First-principles data

HSE06 run on Cu adatom on a freestanding h-BN monolayer (remark: the conduction band edge is a weakly bound state; such values missed their lab check) finished: Ec − ε(+1/0) = 4.25 eV, Ec − ε(0/-1) = 0.95 eV
r2SCAN run on fluorine incorporated in place of oxygen in the amorphous InGaZnO4 network, O site, original bond lengths 1.81 Å (Ga), 2.00 Å (Zn), 2.10 Å (In) (remark: a learned potential made the glass; not checked against measurements; one site in one model; in a larger cell the conduction band may take its electrons; includes a lasting rearrangement of the glass) finished: Ec − ε(+1/-1) = -1.06 eV
HSE06 run on F on O's site in amorphous In-Ga-Zn oxide (In:Ga:Zn = 1:1:2), at an O site originally bonded to Zn at 1.97 Å, In at 2.12 Å, In at 2.17 Å, In at 2.30 Å (remark: a learned potential made the glass; not checked against measurements; one site in one model; includes a lasting rearrangement of the glass) finished: Ec − ε(+1/-1) = -0.13 eV
HSE06 run on H interstitial in amorphous In-Ga-Zn-O (In:Ga:Zn = 2:1:2), averaged across samples (remark: a learned potential made the glass; not checked against measurements; the RPA puts such levels lower in energy; some of its traps are shallow in r2SCAN, and may ionise in a larger cell) finished: thermodynamic (+1/-1) level measured downwards from the conduction band minimum, with the site optimized separately for each charge state = -0.76 eV
r2SCAN run on self-trapped holes (a peroxide at charge +2) in amorphous In-Ga oxide (In:Ga = 1:1), on atoms within a few Å of an O site at the top of the valence band, originally bonded to In at 2.04 Å, In at 2.10 Å, In at 2.11 Å (remark: a learned potential made the glass; not checked against measurements, and a related check on crystals missed; one site in one model) finished: Ec − ε(+2/0) = 1.39 eV, ε(+2/0) − Ev = 0.14 eV
DD-PBE0 run on substitutional nitrogen impurity (N_O) in amorphous In-Ga-Zn-O of composition In:Ga:Zn = 1:2:1, O site, d(O–Zn) = 1.93, 1.94, 2.01 Å and d(O–Ga) = 2.02 Å in the defect-free cell (remark: a learned potential made the glass; not checked against measurements, and a related check on crystals missed; a single hole may be bound too weakly; one site in one model) finished: Ec − ε(+1/0) = 1.44 eV, Ec − ε(0/-1) = 1.28 eV, ε(+1/0) − Ev = 2.20 eV, ε(0/-1) − Ev = 2.35 eV
DD-PBE0 run on amorphous gallium zinc oxide (5:1 Ga:Zn) with one O replaced by N, O site, first coordination shell in the undefected structure: 3 Ga at 1.85, 1.85, 1.89 Å (remark: a learned potential made the glass; not checked against measurements, and a related check on crystals missed; a single hole may be bound too weakly; one site in one model) finished: Ec − ε(+1/0) = 1.19 eV, Ec − ε(0/-1) = 2.31 eV, ε(+1/0) − Ev = 3.62 eV, ε(0/-1) − Ev = 2.50 eV
HSE06 run on an O vacancy in amorphous Ga-Zn oxide (Ga:Zn = 2:1), 168-atom sample no. 5 (remark: a learned potential made the glass; not checked against measurements; the RPA puts such levels lower in energy; corrected for the glass's own relaxation) finished: thermodynamic (+2/0) level measured downwards from the conduction band minimum, with the site optimized separately for each charge state = 0.27 eV
r2SCAN run on self-trapped holes (a peroxide at charge +2) in amorphous In-Zn oxide (In:Zn = 1:2), on atoms within a few Å of an O site at the top of the valence band, originally bonded to Zn at 1.92 Å, Zn at 1.94 Å, In at 2.09 Å, Zn at 2.10 Å (remark: a learned potential made the glass; not checked against measurements, and a related check on crystals missed; one site in one model; the holes would rather be in the valence band) finished: Ec − ε(+2/0) = 1.31 eV, ε(+2/0) − Ev = -0.39 eV
HSE06 run on amorphous indium zinc oxide (5:1 In:Zn) with one O replaced by F, O site, first coordination shell in the undefected structure: 3 In at 2.04, 2.06, 2.08 Å (remark: a learned potential made the glass; not checked against measurements; one site in one model; the ion has left its site, so it's more like an interstitial near a neutral vacancy; in a larger cell the conduction band may take its electrons; a lower form of another sort isn't counted) finished: Ec − ε(+1/-1) = -0.76 eV
HISS run on O interstitial in amorphous In-Ga-Zn-O (In:Ga:Zn = 1:4:1), where at net charge 0 the defect is a peroxide dumbbell, its two O ends bound to Ga at 1.95/2.09 Å and 1.92/1.96 Å respectively (remark: a learned potential made the glass; not checked against measurements, and a related check on crystals missed; one site in one model) finished: Ec − ε(0/-2) = 2.01 eV, ε(0/-2) − Ev = 1.70 eV
HSE06 (relaxed in HSE06) run on self-trapped holes (a peroxide at charge +2) in amorphous In-Ga-Zn oxide (In:Ga:Zn = 1:1:4), on atoms within a few Å of an O site at the top of the valence band, originally bonded to Zn at 1.87 Å, Zn at 1.94 Å, Zn at 1.96 Å (remark: a learned potential made the glass; not checked against measurements, and a related check on crystals missed; one site in one model) finished: Ec − ε(+2/0) = 1.36 eV, ε(+2/0) − Ev = 1.07 eV
HISS run on peroxo defect of charge +2 arising from hole self-trapping in noncrystalline In-Ga oxide (In:Ga molar ratio 3:1), averaged over sites at the valence band maximum (remark: a learned potential made the glass; not checked against measurements, and a related check on crystals missed) finished: Ec − ε(+2/0) = 1.59 eV, ε(+2/0) − Ev = 1.62 eV
r2SCAN run on N on O's site in amorphous In-Zn oxide (In:Zn = 2:1), mean over sites (remark: a learned potential made the glass; not checked against measurements, and a related check on crystals missed; the RPA puts such levels lower in energy) finished: Ec − ε(+1/-1) = 0.09 eV
HSE06 (relaxed in HSE06) run on H interstitial in amorphous In-Ga-Zn-O (In:Ga:Zn = 1:3:6), model 2 (154 atoms/cell) (remark: a learned potential made the glass; not checked against measurements; the RPA puts such levels lower in energy) finished: thermodynamic transition level (+1/-1) below EC (most favorable site per charge state, only hydride configurations at q = -1) = -0.61 eV, thermodynamic (+1/-1) level measured downwards from the conduction band minimum, with the site optimized separately for each charge state = -0.38 eV
HSE06 run on amorphous indium gallium oxide (2:1 In:Ga) with one O replaced by N, on a host O site, original nearest neighbours Ga (1.86 Å), Ga (1.94 Å) and In (2.26 Å) (remark: a learned potential made the glass; not checked against measurements, and a related check on crystals missed; a single hole may be bound too weakly; one site in one model) finished: Ec − ε(+1/0) = 0.08 eV, Ec − ε(0/-1) = 0.91 eV, ε(+1/0) − Ev = 2.30 eV, ε(0/-1) − Ev = 1.47 eV
HSE06 run on interstitial O in amorphous In-Ga-Zn oxide (In:Ga:Zn = 5:1:6), at a site where it rests at charge 0 as a peroxide ion, with O bonded to In at 2.17 Å, Zn at 2.21 Å, In at 2.55 Å, and O bonded to In at 2.13 Å, In at 2.38 Å, In at 2.41 Å (remark: a learned potential made the glass; not checked against measurements, and a related check on crystals missed; the RPA puts such levels lower in energy; one site in one model) finished: Ec − ε(0/-2) = 0.50 eV
HISS run on substitutional chlorine impurity (Cl_O) in amorphous In-Ga-Zn-O of composition In:Ga:Zn = 2:1:1, at an O site with original In–O bond lengths of 2.10, 2.17, 2.19 and 2.38 Å (remark: a learned potential made the glass; not checked against measurements; one site in one model) finished: Ec − ε(+1/-1) = 0.16 eV
HSE06 run on amorphous gallium zinc oxide (Ga:Zn = 1:1 in atomic ratio) with interstitial oxygen, at a site where it rests at charge 0 as a peroxide ion, with O bonded to Ga at 1.98 Å, Zn at 2.15 Å, and O bonded to Ga at 1.92 Å, Zn at 1.98 Å, Zn at 2.15 Å (remark: a learned potential made the glass; not checked against measurements, and a related check on crystals missed; a single hole may be bound too weakly; one site in one model) finished: Ec − ε(0/-1) = 0.81 eV, Ec − ε(-1/-2) = 1.82 eV, ε(0/-1) − Ev = 2.16 eV, ε(-1/-2) − Ev = 1.14 eV
HSE06 run on amorphous indium gallium oxide (In:Ga = 1:5 in atomic ratio) with interstitial oxygen, peroxide dumbbell when relaxed at charge 0, O–Ga 1.95/1.98 Å at one end, O–Ga 1.92 Å and O–In 2.58 Å at the other (remark: a learned potential made the glass; not checked against measurements, and a related check on crystals missed; a single hole may be bound too weakly; one site in one model) finished: Ec − ε(0/-1) = 1.38 eV, Ec − ε(-1/-2) = 1.74 eV, ε(0/-1) − Ev = 1.76 eV, ε(-1/-2) − Ev = 1.40 eV
HSE06 run on substitutional nitrogen impurity (N_O) in amorphous In-Ga-Zn-O of composition In:Ga:Zn = 2:1:3, on a host O site, original nearest neighbours Zn (1.85 Å), Zn (2.10 Å) and In (2.15 Å) (remark: a learned potential made the glass; not checked against measurements, and a related check on crystals missed; a single hole may be bound too weakly; one site in one model) finished: Ec − ε(+1/0) = 0.26 eV, Ec − ε(0/-1) = 0.75 eV, ε(+1/0) − Ev = 1.76 eV, ε(0/-1) − Ev = 1.27 eV
HISS run on H interstitial in amorphous In-Ga-Zn-O (In:Ga:Zn = 3:2:1), model 7 (174 atoms/cell) (remark: a learned potential made the glass; not checked against measurements) finished: thermodynamic transition level (+1/-1) below EC (most favorable site per charge state, only hydride configurations at q = -1) = -0.73 eV, thermodynamic (+1/-1) level measured downwards from the conduction band minimum, with the site optimized separately for each charge state = -0.28 eV
r2SCAN run on interstitial O in amorphous In-Ga-Zn oxide (In:Ga:Zn = 3:1:1), at a site where it rests at charge 0 as a peroxide ion, with O bonded to Ga at 1.89 Å, In at 2.23 Å, and O bonded to Zn at 2.03 Å, In at 2.24 Å (remark: a learned potential made the glass; not checked against measurements, and a related check on crystals missed; a single hole may be bound too weakly; one site in one model) finished: Ec − ε(0/-1) = -0.06 eV, Ec − ε(-1/-2) = 0.85 eV, ε(0/-1) − Ev = 1.28 eV, ε(-1/-2) − Ev = 0.37 eV